Calculated properties

reaction 2 WOCl4(g) + 3 HCHO(g) → W(s) + WO2Cl2(g) + 3 CO(g) + 6 HCl(g) by CCSD(T) with measured sublimation enthalpies -> heat of reaction at 298 K (ΔH) 0.67 eV